First-principles data

Crystal  Symmetry  Case  Method  Result
Na4I3Cl  Pm-3m  -  PBE  compression modulus 16 GPa
ordered Zn0.5Hg0.5Te  R3m, no. 160  (0001) biaxial strain, ε = +2%  Stillinger-Weber (force field)  lowest ω_opt(Γ) (< 0 if imaginary) 44.08 1/cm